{"compound": "hydrogen interstitial close to the amorphous La2O3/amorphous SiO2 interface", "system": "interface 2, depth 1.6 Å into a-La2O3, CN(La) = 1 and CN(O) = 1 for charge +1, CN(La) = 3 for charge -1", "method": "TASK", "remark": "one site in one model; shallow levels aren't counted", "stable charge with the Fermi level at the VBM of amorphous La2O3 [e]": 1, "stable charge with the Fermi level at the CBM of amorphous La2O3 [e]": -1}